Simulation summary

r²SCAN run on Y3Ti3Rh9Si2 (P-62m) finished: real part of the dielectric function at 633 nm = 4.0, ε_2 at 633 nm = 21
r²SCAN run on KCuHfF7 (Cmcm) finished: elastic modulus c11 = 78.3 GPa, elastic modulus c12 = 25.6 GPa, elastic modulus c13 = 30.2 GPa, elastic modulus c22 = 174 GPa, elastic modulus c23 = 41.6 GPa, elastic modulus c33 = 131 GPa